MACE-MPA-0 (machine-learned potential) gives the orthorhombic silver indium selenide(010) surface (film thickness 8.5 Å) a surface energy of 0.3 J/m2.

r2SCAN gives the Br_S defect (site 3 of 3) in Rb₂Ag₄S₃ (No. 12) (on 1 of 12 sublattice sites) a lattice constant a of 18.52 Å, a lattice constant b of 4.252 Å, a lattice constant c of 11.84 Å, a mean distance from the doped site to its 3 nearest neighbours of 2.883 Å and a change in volume per atom of 1.232 %.